Calculations on Cu on Al's site in InAl3P4 in P-43m (an ordered alloy) with DD-RSH-CAM (remark: this method missed its lab check on levels) yield a free-to-bound emission linewidth at 300 K (electron capture in charge state -1) of 0.22 eV.
With r2SCAN on r2SCAN+rVV10 geometries, we obtain for a free-standing (-111) film of 6 cation layers cut from monoclinic (P21/c) Hf0.5Zr0.5O2 (Hf and Zr in alternate planes, bare, doped with 1 Ba for Hf and 1 O vacancy per 44 Å² cell, dopants in the outermost cation layer) (remark: the same calculation in r2SCAN+rVV10 missed its lab check) a segregation energy of barium relative to its mid-film position, negative means favorable of -3.063 eV per Ba.
With r²SCAN, we obtain for sodium at the coincidence-lattice interface between the (111) face of Cu and the (0001) face of Ru (one impurity atom per 0.72 nm², near-coincidence match of 13:12 surface cells, in-plane rotation 16.1°, misfit accommodated by straining the ruthenium -2.7% and -2.7%) (remark: not checked against measurements; an idealized interface, with no sites tried inside the Ru; the conductor would break within itself first) an energy of segregation to the free ruthenium fracture surface from substitutional solution in bulk copper (negative when exothermic) of -2.84 eV.
Calculations on the P_C-Sc_Si associate in 4H-silicon carbide in P6₃mc (4H polytype, charge +1, spin 1/2, on the quasi-cubic site of C and the quasi-cubic site of Si, about Cs symmetry, nucleus: Si with 4 C at 1.84 to 1.94 Å, 1.91 Å from the atom with the most spin) with PBEsol on HSE06 geometries yield a ∫(ρ↑ − ρ↓) dV over the atom's Voronoi cell of 0.007 electrons.
With r2SCAN+rVV10, we obtain for the band of the bend of SiH bonded to three Si (2 modes per cell) at the reacting site after the step SiH3Cl(g) → SiH2Cl* + H* (at neighbouring atoms of two dimers in one row (bare Si and bare Ge)) on bare silicon (001) surface with a 2×1 reconstruction (in-plane cell area of 2.4 nm²) (remark: not checked against measurements; the product may have lower forms) a surface-normal component of the infrared intensity per cell of 0.1 km/mol.
With HSE06 ΔSCF on r2SCAN+rVV10 geometries, we obtain for a Zr atom (in C9H17N2O3Zr; bonded to 2 N and 5 C, and to 2 O of the surface) of the adsorbed product of the step O-Zr(C5H5)(NMe2)2* + O3 → O-Zr(C5H5)(NMe2)(NMeCH2-OOOH)* (earlier: ZrCp(NMe2)3 binds at O-H and loses NMe2 as HNMe2) on monoclinic ZrO₂(1̄11) hydroxylated to 4.5 bridged OH groups/nm² (coverage 0.75 × 10¹⁴ cm⁻²) (remark: its lab check passed, but had no case like this; the product may have lower forms; less sure for a transition metal in a compound) a Zr 3d5/2 core-level shift with respect to the substrate line of -0.44 eV.
Calculations on interstitial O atom in the vicinity of the a-HfO₂/a-InGa₃Zn₂O₈ interface (site in a-HfO₂ at 0.7 Å from interface no. 1, bound to 2 O in the +2 state and to 2 Hf plus 2 Zn in the -2 state) with HISS (remark: one site in one model; shallow levels aren't counted; includes a wider rearrangement of the stack) yield an energetically favored charge state with the Fermi level at the top of the valence band of amorphous InGa₃Zn₂O₈ of 2 e and a thermodynamically stable charge state for E_F at the a-InGa₃Zn₂O₈ CBM of -2 e.
With r²SCAN, we obtain for a Ga atom (bonded to 4 O; 3.65 Å from the defect) at interstitial H (charge +1; as a hydroxyl; nearest metals Zn at 2.3 Å, Zn at 2.4 Å, Ga at 2.5 Å, Zn at 2.5 Å and Zn at 2.5 Å) in a-GaZnO (Ga:Zn = 1:2) (remark: not checked against measurements; a learned potential made the glass; without the cell's charged background, about 0.2 eV higher per unit of positive charge; with the core hole its sign may differ) an initial-state Ga 1s core-level shift (CLS) from the mean Ga binding energy in the defect-free film of 0.25 eV and an initial-state gallium 1s core-electron binding energy minus that of the same atom without the defect of 0.21 eV.
Calculations on an O atom (bonded to 2 Si at 1.65 to 1.72 Å and 1 Hf at 2.40 Å; 3.5 Å from the defect's centre; 1.5 Å into the amorphous SiO2 from the interface) at interstitial H (charge +1; 0.9 Å into the amorphous SiO2 from the interface) in a stack of non-crystalline HfO₂ layer over a non-crystalline SiO₂ underlayer with HSE06 ΔSCF (remark: atoms' shifts narrowly missed their lab check; one small model of the interface) yield an O 1s binding energy shift with respect to the same atom without the defect of 0.65 eV.
Calculations on gaseous VS (name: vanadium monosulfide) with G0W0@ωB97X-D3(BJ)//ωB97X-D3(BJ) (remark: not checked against measurements) yield a binding energy of occupied level 1 counted down from the HOMO, degenerate levels counted once of 7.8 eV, a binding energy of occupied level 2 counted down from the HOMO, degenerate levels counted once of 8.3 eV, a binding energy of occupied level 3 counted down from the HOMO, degenerate levels counted once of 8.8 eV, a binding energy of occupied level 4 counted down from the HOMO, degenerate levels counted once of 8.9 eV, a binding energy of occupied level 5 counted down from the HOMO, degenerate levels counted once of 9.5 eV and a binding energy of occupied level 6 counted down from the HOMO, degenerate levels counted once of 9.9 eV.
Calculations on a shorted capacitor of polar (Pca21) Hf0.5Zr0.5O2 (001) between O-ended RuO2(100) electrodes (8 cation planes thick, ordered alloy, rutile RuO2 strained to fit the film, abrupt single-domain model, polarization counted from cubic fluorite, with 1/2 O removed and 1/2 F added for each outermost cation at its top interface, polarized away from the top interface) with PBEsol on r2SCAN+rVV10 geometries (remark: the same calculation in HSE06 missed its lab check; sensitive to spin) yield an E_C − E_F at the interface that the polarisation points away from of 2.69 eV, an electron barrier height for polarization directed toward the interface of 1.66 eV, a p-type Schottky barrier with polarisation pointing away from the interface of 1.33 eV and an E_F − E_V at the interface that the polarisation points towards of 2.36 eV.
Calculations on the reaction Si-N + H2S → Si-SH + H-N of one molecule with one Si-N bond in a-SiOCN containing 11 at.% H (Si₄₀O₄₀N₁₈C₁₀H₁₄ cell) (attack on Si bonded to 3 O and 1 N at one representative 1.74 Å bond, leaving N bonded to 1 H and 2 Si, its other bonds at 107° and 139° to the attacked one) with r2SCAN+rVV10 (remark: this method missed its lab check on reaction energies; the glass is a bond-switching model; the attacked bond doesn't fully break) yield an energy of the product minus that of the free molecule plus the empty glass of 1.43 eV.